DFT results

formula	system	theory	remark	result
gaseous Mn(CF3)(CO)4⁺	doublet, cation of: tetracarbonyl(trifluoromethyl)manganese	PBE0-D3(BJ)//ωB97X-D3(BJ)	a ground state's spin is unsure	electronic energy of the quartet relative to the doublet 0.05 eV; ΔE_el(sextet − doublet) 0.23 eV
gaseous MnCp(CO)(CNMe)⁻	doublet, anion of: carbonyl(cyclopentadienyl)(methyl isocyanide)manganese	r2SCAN-D4//ωB97X-D3(BJ)	the quartet is spin-contaminated, so the true gap may differ much	electronic energy of the quartet relative to the doublet 1.24 eV
gaseous CoCp(CO)(py)⁻	doublet, anion of: carbonyl(cyclopentadienyl)(pyridine)cobalt	PBE0-D3(BJ)//ωB97X-D3(BJ)	-	electronic energy of the quartet relative to the doublet 0.21 eV
gaseous Co(MeCp)(C4H6)⁻	doublet, rearranged, anion of: (butadiene)(methylcyclopentadienyl)cobalt	PBE0-D3(BJ)//ωB97X-D3(BJ)	a ground state's spin is unsure	electronic energy of the quartet relative to the doublet 0.12 eV